Computed values

| Formula | Symmetry | System | Functional | Result |
|---|---|---|---|---|
| ordered Mg0.5Hg0.5S (11-20) | R3m | 4.1 Å thin film | HSE06@PBE | ionization potential 6.87 eV |
| Mg3ZnO4 | - | (100) film, about 8 Å thick | HSE06@PBE | CBM depth below vacuum 2.24 eV |